Calculated properties

At the HSE06-D3(BJ)//r2SCAN+rVV10 level, the etch step (*O)3SiH + HF(g) + H2O(g) → (*O)2SiHF + *OH + H2O(g) (HF breaking the Si-O back bond, with H2O as the proton's relay) on α-cristobalite SiO2(101) with 4.9 Si-H per 100 Å² (in-plane cell area of 1.63 nm²) (remark: not checked against measurements; a better way to the gas may need less) shows a desorption energy of the gas-phase product of 0.49 eV.

At the r2SCAN+rVV10 level, the etch step (*N)2(*NH)SiCl + HCl(g) + H2O(g) → (*N)(*NH)SiCl2 + *NH + H2O(g) (HCl breaking the Si-N back bond (to *N), with H2O as the proton's relay) on β-Si3N4(0001) (NH2: 6.0 nm⁻², NH: 6.0 nm⁻²) (in-plane cell area of 1.50 nm²) (remark: not checked against measurements; a better way to the gas may need less) shows a desorption energy of the gas-phase product of 0.52 eV.